Calculated properties

Formula & Symmetry & Case & Functional & Remark & Highest zone-center phonon [cm⁻¹] \\
\hline
ordered Sn$_{0.125}$Ge$_{0.25}$Si$_{0.625}$ & I$\bar{4}$2m, tetragonal & - & hybrid DFT (HSE06) & without LO-TO splitting & 491 \\
La$_4$Al$_2$O & I4/mmm, tetragonal & - & DFT (PBEsol) & without LO-TO splitting & 363 \\
K$_3$Ag$_3$Sb$_2$ & R$\bar{3}$m, rhombohedral & - & PET-OMat-S+D3(BJ) (machine-learned potential) & without LO-TO splitting & 200 \\
ordered Hg$_{0.25}$Zn$_{0.75}$S & Cm, monoclinic & under an applied pressure of 2 GPa & DFT (PBEsol) & without LO-TO splitting & 344 \\